crystal & symmetry & theory & Debye temperature Θ_D from the average sound velocity [K] \\
\hline
MgCd₅Zn₄Sn₂ & I4/mmm & PET-OMAD-S (machine-learned potential) & 163.8 \\
ScRhPt₂ & P4/mmm & optB88-vdW & 352.6 \\